Calculated properties

HSE06-D3//r2SCAN+rVV10 gives (2,4-dimethylpentadienyl)(ethylcyclopentadienyl)ruthenium adsorbed on α-cristobalite SiO2(101) with 4.9 single silanols per nm² (molecular adsorption, coverage 0.61 nm⁻²) (remark: the same calculation in r2SCAN+rVV10 missed its lab check) an electronic adsorption energy ΔE_ads, exothermic negative of -1.14 eV.
optB88-vdW//rev-vdW-DF2 predicts that a (110)-oriented surface of TiSi (space group Pnma, orthorhombic) (outer planes as cut: Si/Ti/Ti/Si at depths of 0.0/0.4/0.9/1.3 Å, axes: 6.5 × 3.6 × 5.0 Å) (remark: not checked against measurements) has a specific surface energy of 1.9 J/m².
PW6B95-D3(BJ)//ωB97X-D3(BJ) gives the gas-phase conversion of WO2Cl2 to WO2(HCOO)Cl via protonolysis by HCOOH with release of HCl (remark: the same calculation in ωB97M-V missed its lab check on activation energies; a lower saddle may exist) an enthalpy of the singlet transition state relative to the separated reactants at 298 K of 29.9 kJ mol⁻¹.
LAK on r2SCAN geometries gives an O atom (bonded to 2 In, 1 Ga and 1 Zn; 2.76 Å from the defect) at an O vacancy holding two H (charge 0; as two H on metals; the missing O was bonded to 2 Ga and 1 Zn; nearest metals Ga at 1.9 Å, Zn at 2.1 Å, Ga at 2.5 Å, Ga at 3.1 Å and Zn at 3.4 Å) in amorphous InGaZnO4 (a-InGaZnO4) (remark: such values missed their lab check; a learned potential made the glass) an electric quadrupole coupling constant C_Q of the O-17 nucleus of 1.92 MHz.
HISS + transition-state theory with r2SCAN prefactors gives oxygen vacancy in amorphous In–Zn–O (In:Zn = 2:1) (168-atom supercell, sample 6) (remark: a learned potential made the glass; not checked against measurements) an Ea of defect diffusion in charge state +2, 100–400 °C of 1.02 eV and a log10 of the diffusion pre-exponential factor D0 in cm²/s, charge state +2, 100 to 400 °C of -1.5.
rev-vdW-DF2//r2SCAN+rVV10 gives the reaction Si-H* + SiHCl3 → Si-Cl* + SiH2Cl2 on Si(100) (2×1) reconstructed surface with every dimer atom capped by one H (supercell area of 1.18 nm²) (remark: not checked against measurements) an energy of the adsorbed products relative to the separated reactants of -0.26 eV, an overall energy change of reaction from isolated reactants to isolated products of -0.02 eV and a by-product desorption energy of 0.24 eV.
r2SCAN-D4//ωB97X-D3(BJ) gives the gas-phase dissociative electron attachment e⁻ + GeCl3(StBu) → GeCl3⁻ + StBu (remark: not checked against measurements) a thermochemical threshold at 0 K of -0.79 eV.
r2SCAN-D4//ωB97X-D3(BJ) predicts that the gas-phase dissociation SiHEt3 → SiEt3 + H (remark: not checked against measurements) has a 0 K bond dissociation energy of 3.80 eV.